PBEsol on HSE06 geometries run on gallium mononitride, Sn-vacancy pair (Sn(Ga)–V(Ga)), charge 0, spin 1, about Cs symmetry, nucleus: Ga with 4 N at 1.88 to 1.97 Å, 3.86 Å from the atom with the most spin (remark: the isotropic part lacks core polarization) finished: isotropic ⁶⁹Ga hyperfine coupling a = -14.8 MHz, axial ⁶⁹Ga hyperfine coupling b (A∥ = a + 2b) = -0.03 MHz